Calculated properties

Se (R-3m)
functional: PBE
mass per unit volume: 4.86 g/cc
decomposition energy ΔEd (compound minus competing phases): 173 meV per atom
cohesive energy per atom: 2.46 eV per atom
measured: Se (P3121): cohesive energy 54.3 kcal/mol; Se (grey, P3121): density 4.8 g/cm³ (298 K)

MgLi₂H₄ (Pbam)
functional: r²SCAN
mass per unit volume: 1.07 g/cc
decomposition energy ΔEd (compound minus competing phases): 20 meV per atom
cohesive energy per atom: 2.39 eV per atom

full-Heusler GaTaFe₂
functional: r²SCAN
mass per unit volume: 11.30 g/cc
cohesive energy per atom: 5.18 eV per atom
DOS at EF: 0.40 per eV per atom

K3B6O10Cl (R3m)
functional: r²SCAN
mass per unit volume: 2.42 g/cc
decomposition energy ΔEd (compound minus competing phases): -13 meV per atom
cohesive energy per atom: 6.03 eV per atom
measured: density 2.428 g/cm³ (calculated from X-ray cell, X-ray diffraction)